First-principles data

Compound & System & Theory & Remark & Thermodynamic threshold energy at 0 K [eV] \\
\hline
electron-impact fragmentation of TaCl$_4$(NC$_4$H$_8$) gas into the cation TaCl$_3$(NC$_4$H$_8$)⁺ and the atomic anion Cl⁻ & ligand: pyrrolidino & B2GP-PLYP-D3(BJ)//ωB97X-D3(BJ) & not checked against measurements & 6.61 \\
gas-phase dissociative ionization e⁻ + RuCpEt(CO)2 → RuEt(CO)2 + Cp⁺ + 2 e⁻ & - & B2GP-PLYP-D3(BJ)//ωB97X-D3(BJ) & not checked against measurements & 12.32 \\
electron-impact fragmentation of MgF(OH) gas into the cation Mg(OH)⁺ and the atomic anion F⁻ & - & ωB97M-V//ωB97X-D3(BJ) & not checked against measurements & 10.06 \\
gas-phase dissociative ionization e⁻ + NiCpH → NiH + Cp⁺ + 2 e⁻ & - & PBE0-D3(BJ)//ωB97X-D3(BJ) & not checked against measurements & 11.06 \\
gas-phase ion-pair process e⁻ + ScI$_2$(OH) → ScI$_2$⁺ + OH⁻ + e⁻ & - & r2SCAN-D4//ωB97X-D3(BJ) & not checked against measurements & 10.64 \\
the gas-phase dissociative electron attachment e⁻ + ZrMeF → ZrMe + F⁻ & - & B2GP-PLYP-D3(BJ)//ωB97X-D3(BJ) & not checked against measurements; a ground state's spin is unsure; spin-contaminated & 3.37 \\
gas-phase dissociative electron attachment e⁻ + Nb(NtBu)(OH)3 → Nb(OH)3 + NtBu⁻ & - & PBE0-D3(BJ)//ωB97X-D3(BJ) & not checked against measurements; a ground state's spin is unsure & 5.53 \\
gas-phase dissociative electron attachment e⁻ + YH(OMe)2 → YH(OMe) + OCH3⁻ & - & PBE0-D3(BJ)//ωB97X-D3(BJ) & not checked against measurements & 3.32 \\
AlCl⁺ formation from gas-phase AlClI (e⁻ + AlClI → AlCl⁺ + I + 2e⁻) & - & PBE0-D3(BJ)//ωB97X-D3(BJ) & not checked against measurements & 10.89 \\
gas-phase ion-pair process e⁻ + B(NCO)$_3$ → B(NCO)$_2$⁺ + NCO⁻ + e⁻ & - & B2GP-PLYP-D3(BJ)//ωB97X-D3(BJ) & not checked against measurements & 8.70 \\
gas-phase electron-impact dissociative ionization SrO + e⁻ → Sr⁺ + O + 2e⁻ & - & r2SCAN-D4//ωB97X-D3(BJ) & not checked against measurements & 10.21 \\
dissociative electron capture by LaI$_2$(OH) in the gas phase giving LaI$_2$ + OH⁻ & - & CCSD(T)//ωB97X-D3(BJ) & not checked against measurements & 3.82 \\